Calculated properties

1. amorphous HfO2 with 6.7 OH per nm², reaction O-H* + Mo(NtBu)2(NMe2)2 → O-Mo(NtBu)2(NMe2)* + HNMe2 (Mo(NtBu)2(NMe2)2 = bis(tert-butylimido)bis(dimethylamido)molybdenum), 2.39 nm² cell: HSE06-D3(BJ)//r²SCAN+rVV10 (remark: not checked against measurements; one patch of a glass that a learned potential made) reaction energy (from the separated reactants to the adsorbed products) -2.45 eV, reaction energy (from the separated reactants to the separated products) -1.58 eV, desorption energy of the gaseous product 0.87 eV